[vdW-DF-cx] rhombohedral HgZn₂S₂Se (space group R3m): theoretical smallest direct gap = 0.231 eV
[PET-OMat-S (machine-learned potential)] hexagonal Sc₃CoIn₃Ge₂ (space group P-62m): energy of formation = -0.49 eV/atom